Simulation summary

[r2SCAN] zinc- and zirconium-codoped wurtzite AlN, with 25% and 25% of cation sites occupied, respectively, no applied stress, one quasirandom Al24Zn12Zr12N48 supercell, single-domain homogeneous reversal by way of the h-BN-type structure (remark: not checked against measurements): switching barrier = 132.8 meV per formula unit, energy of the reversed state relative to the start, with the dopants left in place = -4.4 meV per formula unit, spontaneous polarization (half the charge switched along c) = 108.7 μC/cm²
[r2SCAN+rVV10] magnesium- and molybdenum-codoped wurtzite AlN, with 25% and 8.33% of cation sites occupied, respectively, no applied stress, one quasirandom Al32Mg12Mo4N48 supercell, lowest-energy route found for polarity inversion of 48 f.u., path unconstrained (remark: not checked against measurements; may be too low): switching barrier = 78.8 meV per formula unit
[LDA] polar orthorhombic (Pca21) HfO2 with uncompensated vacancies on 3.12% of the O sites, (111) film at -2% biaxial strain, Hf32O62 cell, uniform polarization reversal with oxygen crossing the cation planes, through Pbcm (remark: not checked against measurements): switching barrier = 124.2 meV per formula unit, energy of the reversed state relative to the start, with the dopants left in place = 0.0 meV per formula unit, spontaneous polarization (half the charge switched along c) = 63.9 μC/cm²
[LDA] polar orthorhombic (Pca21) HfO2 with Al on 18.8% of the cation sites and compensating vacancies on 4.69% of the O sites, stress-free, one quasi-random Hf26Al6O61 cell, uniform polarization reversal with oxygen crossing the cation planes, through Pbcm (remark: not checked against measurements; the polar phase is strongly distorted): switching barrier = 146.2 meV per formula unit, energy of the reversed state relative to the start, with the dopants left in place = -11.7 meV per formula unit, spontaneous polarization (half the charge switched along c) = 82.0 μC/cm²
[HSE06 on r2SCAN+rVV10 geometries] boron- and yttrium-codoped wurtzite AlN, with 12.5% and 12.5% of cation sites occupied, respectively, no applied stress, one quasirandom Al36B6Y6N48 supercell, lowest-energy route found for polarity inversion of 48 f.u., path unconstrained (remark: not checked against measurements): switching barrier = 41.8 meV per formula unit
[HSE06 on r2SCAN+rVV10 geometries] wurtzite GaN alloyed with Sc at 25% of cation sites, where Sc-containing and Sc-free basal cation planes alternate, zero stress, Ga36Sc12N48 supercell, homogeneous polarization switching via the layered hexagonal phase (remark: not checked against measurements): switching barrier = 291.1 meV per formula unit
[r2SCAN] Mg-substituted wurtzite ZnO (4.17% cation-site substitution), no applied stress, one quasirandom Zn46Mg2O48 supercell, lowest-energy route found for polarity inversion of 48 f.u., path unconstrained (remark: not checked against measurements): switching barrier = 58.8 meV per formula unit
[r2SCAN] La,Ce-codoped polar orthorhombic (Pca2_1) HfO2 with La on 6.25% and Ce on 3.12% of the cation sites and compensating vacancies on 1.56% of the O sites, fully relaxed, one Hf29La2CeO63 SQS, uniform switching through the tetragonal P4_2/nmc structure (remark: not checked against measurements; the tetragonal structure is distorted): switching barrier = 64.2 meV per formula unit, energy of the reversed state relative to the start, with the dopants left in place = 34.2 meV per formula unit, spontaneous polarization (half the charge switched along c) = 44.5 μC/cm²